Simulation summary

## Au4In3Sb3 (P3m1)
SevenNet-l3i5 (machine-learned potential) results
remark: without LO-TO splitting
ω_max(Γ): 125 cm-1

## rhombohedral GaAl (R-3m, No. 166), -1.5% biaxial strain in the (0001) plane, other dimensions held
MACE-MPA-0 (machine-learned potential) results
remark: without LO-TO splitting
ω_max(Γ): 234 cm-1

## monoclinic Mo6WTa2 (C2/m, No. 12)
EAM (force field) results
remark: without LO-TO splitting
ω_max(Γ): 255 cm-1

## orthorhombic Al5Ru2Ti (Pmmm, No. 47)
GGA-PBEsol results
remark: without LO-TO splitting
ω_max(Γ): 410 cm-1

## cubic BiScCaRaO6 (F-43m, No. 216)
PET-MAD-S 1.6 (machine-learned potential) results
remark: without LO-TO splitting
ω_max(Γ): 731 cm-1

## tetragonal Pb5Ge3O8 (I4mm, No. 107)
SevenNet-l3i5 (machine-learned potential) results
remark: without LO-TO splitting
ω_max(Γ): 497 cm-1

## orthorhombic uranium borocarbide (Cmcm, No. 63), +1.6% biaxial strain in the (001) plane
r²SCAN results
remark: without LO-TO splitting
ω_max(Γ): 921 cm-1

## PtNiAl2 (Fm-3m)
LDA results
remark: without LO-TO splitting
ω_max(Γ): 339 cm-1

## monoclinic Rb2Se5 (C2/m, No. 12)
PET-MAD-S 1.6 (machine-learned potential) results
remark: without LO-TO splitting
ω_max(Γ): 264 cm-1

## Y2TaP3O (Immm)
HSE results
remark: without LO-TO splitting
ω_max(Γ): 523 cm-1

## tetragonal MgCaPF (P4/nmm, No. 129)
rev-vdW-DF2 results
remark: without LO-TO splitting
ω_max(Γ): 404 cm-1

## rhombohedral B5Al3N4As4 (R3m, No. 160)
PET-OMAD-S (machine-learned potential) results
remark: without LO-TO splitting
ω_max(Γ): 1137 cm-1

## tetragonal dibarium ferrite (P4/mmm, No. 123)
PET-OMat-S (machine-learned potential) results
remark: not the ground state; without LO-TO splitting
ω_max(Γ): 680 cm-1

## trigonal CaH2Te2 (P-3m1, No. 164)
rVV10 results
remark: without LO-TO splitting
ω_max(Γ): 2005 cm-1

## In2SnS4 (Cmcm)
MACE-MPA-0 (machine-learned potential) results
remark: without LO-TO splitting
ω_max(Γ): 282 cm-1

## NaSrSb (P63/mmc)
MACE-MPA-0 (machine-learned potential) results
remark: without LO-TO splitting
ω_max(Γ): 147 cm-1